GGA-PBEsol run on (0001) Al4Pt2Mn surface (No. 166), film thickness 13.5 Å finished: near-Fermi-level density of states (DOS, window half-width ≈ 0.2 eV) = 0.594 states/eV per atom, DOS spin polarization near E_F = -74.38 %, largest atomic spin magnetic moment = 2.172 Bohr magnetons
HSE run on Ga3InP2As2 (No. 160), substitutional germanium on the phosphorus site (next to 3 Ga and 1 In), 1/8 substitution finished: computed largest spacing between adjacent energy levels near the Fermi level = 1.016 eV, computed occupied-unoccupied gap = 0.000 eV
GGA-PBEsol run on Ga2CaBaSi2 (No. 194), neutral gallium antisite on the silicon site, 36-atom cell, chemical potentials of the pure elements finished: E_form = -0.06 eV
DFT-LDA run on PbSr4O5 (No. 79), neutral oxygen vacancy (5-fold site), 40-atom cell, chemical potentials of the pure elements (remark: doubtful: it includes the strain energy of another functional's geometry) finished: E_form = 4.84 eV
PET-OMat-S (machine-learned potential) run on (110) FeCa3N3 surface (No. 63), film thickness 12.8 Å finished: surface energy σ = 1.12 J/m²
r²SCAN run on Ni3Fe5Mn2 (No. 10), neutral nickel antisite on the manganese site, supercell size: 40 atoms finished: average outward relaxation of the first-neighbor shell around the defect = -0.025 Å, largest displacement magnitude among host-lattice atoms = 0.084 Å
r²SCAN run on Pt3NiCo4W4Ti4 (No. 71) finished: mass density = 13.62 g/cc, mean nearest-neighbor separation = 2.611 Å, unit cell dimension a = 7.323 Å, lattice parameter b = 7.646 Å, cell length c = 7.869 Å, mean interatomic distance between platinum and its 12 nearest neighbouring atoms = 2.705 Å
SevenNet-0 (machine-learned potential) run on LaYPS (R3m), neutral Y interstitial, 52-atom cell, from the pure elements finished: E_form = 3.49 eV